{"formula": "Cs2TlSb", "sg": "Imm2, no. 44", "case": "(1 0 0) facet, film 13.8 angstroms in thickness", "xc": "HSE06 hybrid DFT", "ionization potential (IP) [eV]": 2.27}
{"formula": "RuRhGa2", "sg": "P4/mmm, no. 123", "case": "Au_Rh center, 1 in every 8 substituted", "xc": "r2SCAN+SOC", "remark": "doubtful: it includes the strain energy of another functional's geometry", "substitutional energy [eV]": 1.25}
{"formula": "La3Ni4Si2", "sg": "C2/m, no. 12", "case": "(0 1 0) facet, film 8.0 angstroms in thickness", "xc": "DFT (PBEsol)", "density of states within about 0.2 eV of the Fermi energy [states/eV per atom]": 0.871}
{"formula": "SrCu2As2", "case": "(100) film, about 11 Å thick (on the ordered crystal's own axes), with Pd for the outermost Cu", "xc": "HISS", "density of states within about 0.2 eV of the Fermi energy [states/eV per atom]": 0.285}
{"formula": "Li2PtBr6", "sg": "P-31m, no. 162", "xc": "MACE-MPA-0+D3(BJ) (machine-learned potential)", "volume per atom [Å^3/atom]": 25.3}
{"formula": "MgSnP", "case": "(100) surface slab, approximately 9 Å thick, indexed in the ordered unit cell, with In on the outermost Mg sites", "xc": "rVV10", "E_vac − EF [eV]": 4.46}
{"formula": "Fe2Pt2Pd5", "sg": "C2/m, no. 12", "xc": "EAM (force field)", "G_VRH [GPa]": 63.57, "Young's modulus (Voigt–Reuss–Hill average) [GPa]": 174.2, "polycrystalline Poisson's ratio ν (Hill average)": 0.370, "aggregate compressional wave velocity VP [km/s]": 4.741, "vt (polycrystal) [km/s]": 2.152, "θD from the mean sound velocity [K]": 300.5}
{"formula": "Cd2Zn3S2Te3", "sg": "R3m, no. 160", "case": "neutral Zn_i center, 30 atoms per supercell, pure elements as reference", "xc": "DFT (PBEsol)", "E_form [eV]": 1.07}
{"formula": "GeSi2", "sg": "Pm", "case": "B substituting for Si (site 4 of 8), 1 in 16", "xc": "DFT (PBEsol)", "remark": "doubtful", "substitutional energy [eV]": 0.82}
{"formula": "Sr2Au2Sb", "sg": "Immm", "xc": "r2SCAN+SOC", "formation enthalpy [eV atom⁻¹]": -0.88}
{"formula": "Mn2Rh6B", "sg": "Fm-3m, no. 225", "case": "(1 1 1) facet, film 13.4 angstroms in thickness", "xc": "PET-OMat-S (machine-learned potential)", "surface formation energy [J/m²]": 1.77}
{"formula": "InSbTe2", "sg": "R3m, no. 160", "case": "Se_Te center (site 1 of 2), 1 in every 14 substituted", "xc": "LAK", "remark": "doubtful: it includes the strain energy of another functional's geometry", "substitutional energy [eV]": -0.39}